Compound  Space group  Case  Functional  Remark  Result
Ag3Ga4InSr2  P-4m2  point defect V_Sr^{0}, 30-atom supercell  r²SCAN+SOC  -  DOS within ~0.4 eV of EF 0.462 states/eV per atom
ordered Ti2Ge0.5Si0.5  P4/mcc  -  LDA  -  DOS within ~0.4 eV of EF 0.682 states/eV per atom
CGa4N3Ti8  P-3m1  -  MACE-MPA-0 (machine-learned potential)  -  modulus of rigidity (Hill average) 98.57 GPa; Hill Young's modulus EH 241.7 GPa; elastic constant C11 276.5 GPa; elastic constant C12 80.05 GPa; elastic constant C13 82.96 GPa; elastic constant C33 278.7 GPa
AuZnGe  F-43m  (110) surface, 8.6 Å film  r²SCAN+SOC  doubtful  DOS within ~0.2 eV of EF 0.377 states/eV per atom
4H(a)-tantalum(IV) selenide  -  sheet, 4 layers thick  LDA  -  DOS within ~0.2 eV of EF 0.828 states/eV per atom
AsBiPd  P213  (001)-oriented surface, slab thickness = 6.3 Å  PBEsol  -  surface energy 0.61 J/m²
Ir4La2SbSn3  P-4m2  -  HSE06  -  DOS within ~0.4 eV of EF 0.348 states/eV per atom
AlCo2Cu2  I4/mmm  -  HSE06  doubtful: the run may have ended in a false, metastable or unconverged electronic or spin state  DOS within ~0.2 eV of EF 0.386 states/eV per atom; spin polarization near the Fermi level -39.91 %; largest on-site spin moment 1.648 μB